Ni₃Sn₄ in C2/m by PBEsol -> bulk modulus B0 116 GPa
rock-salt CaTe in Fm-3m by r2SCAN -> E_f -1.9 eV/atom; vs experimental value: formation enthalpy -263.6 kJ/mol, or -1.366 eV/atom (B1, 298.15 K)
Mg2TeO5 in C2/c by r2SCAN -> high-frequency dielectric constant ε∞ (r2SCAN) 3.29
GeAs₂Te₄ in R3̄m by r2SCAN+rVV10 -> total magnetic moment per atom 0.0 μ_B/atom
Ca₅Te₄S in Immm by r2SCAN, of the electrons alone, at long wavelengths -> index of refraction (n) 2.383, refractive index anisotropy (Δn) 0.008
AuGa(011) in Pnma by r2SCAN -> surface energy σ 0.8 J/m^2
Mn₂Fe₅Al(001) in I4/mmm by r2SCAN -> surface energy σ 2.4 J/m^2
Ba₄SnS₅ in Cm by G₀W₀@r2SCAN (with r2SCAN's spin-orbit coupling added) -> minimum vertical band gap from one-shot GW with spin-orbit coupling 2.88 eV, smallest vertical gap minus band gap by single-shot GW including spin-orbit effects 0.44 eV
LiLaNi in Cmcm by r2SCAN -> modulus of rigidity (G) 13 GPa, Young modulus 33 GPa
V₃GaC₂ in P6₃/mmc by the RPA on the volume (on r2SCAN's orbitals) -> V0 (RPA) 10.95 Å3/atom
MgRh₂Ge in Fm3̄m by r2SCAN -> total magnetic moment per atom 0.0 μ_B/atom
Ti₃NiO(130) in Cmcm, ISPIN = 1 by PBEsol -> electron work function 3.9 eV
Ho₃Fe₄Ge₄ in Immm by r2SCAN (remark: 4f moments left out) -> frozen-geometry energy gain of ferromagnetic over antiparallel order -97.0 meV per magnetic atom, change in the magnetic energy difference (antiparallel minus parallel) per 1% volume increase 0.43 meV per magnetic atom, FM/AFM ratio of local magnetic moment magnitudes 1.05, relative volume difference between parallel and antiparallel spin alignments (parallel minus antiparallel) 0.14 %
Rb₂KMg₃H₉ in R3̄m by r2SCAN -> cell volume per atom 15 Å3/atom
Li2MgSiSe4 in I-4 by r2SCAN -> calculated smallest direct band-gap energy Eg,dir 3.33 eV
Zn₂SiSe₄ in I4̄2m by the RPA on the bulk modulus (on r2SCAN's orbitals) -> B_RPA 43.6 GPa